hexagonal AlBNP (space group P-6m2), biaxially strained by -0.75% in the (0001) plane by PBE+D3(BJ) -> energy relative to the unstrained cell 3.074 meV/atom, mean in-plane stress, positive in tension -4.675 GPa
hcp Ag (space group P6<sub>3</sub>/mmc), biaxially strained by -1% in the (0001) plane by EAM (force field) -> energy relative to the unstrained cell 2.190 meV/atom, mean in-plane stress, positive in tension -2.105 GPa
tetragonal CoNi<sub>4</sub>Si<sub>10</sub> (space group I4/mmm), biaxially strained by +0.5% in the (001) plane by GFN1-xTB (tight binding) -> energy relative to the unstrained cell 0.088 meV/atom, mean in-plane stress, positive in tension 0.283 GPa
rhombohedral Li<sub>8</sub>O<sub>6</sub>W (space group R-3), biaxially strained by +3% in the (0001) plane by MACE-MPA-0 (machine-learned potential) -> energy relative to the unstrained cell 10.07 meV/atom, mean in-plane stress, positive in tension 5.678 GPa
trigonal ordered BiTe<sub>0.5</sub>Se<sub>0.5</sub> (space group P3m1), biaxially strained by +1.5% in the (0001) plane by GFN1-xTB (tight binding) -> energy relative to the unstrained cell 2.271 meV/atom, mean in-plane stress, positive in tension 0.847 GPa
BaSrF4 (space group Pmn21), +1.2% shear strain between [010] and [100] by PET-OMat-S (machine-learned potential) -> energy relative to the unstrained cell 0.200 meV/atom, shear stress 0.306 GPa
trigonal AlIn<sub>5</sub>N<sub>6</sub> (space group P3m1), biaxially strained by +0.75% in the (0001) plane by PET-MAD-S 1.6 (machine-learned potential) -> energy relative to the unstrained cell 1.372 meV/atom, mean in-plane stress, positive in tension 1.974 GPa
rhombohedral ordered Hf<sub>0.75</sub>Ti<sub>0.25</sub>N (space group R-3m), biaxially strained by +1.6% in the (10-10) plane by PET-MAD-S 1.6 (machine-learned potential) -> energy relative to the unstrained cell 7.290 meV/atom, mean in-plane stress, positive in tension 6.485 GPa